{"formula": "Ba₂SrCu₃O₇(111) slab", "sg": "Pmmm, no. 47", "xc": "r2SCAN", "remark": "perhaps lowered by a distortion", "surface energy [J/m2]": 0.98}